DFT results

MoS2Se2W (No. 8)
functional: RPA@r2SCAN
MoSSe–WSSe mixing energy (Cm endmembers as reference): -2.93 meV atom⁻¹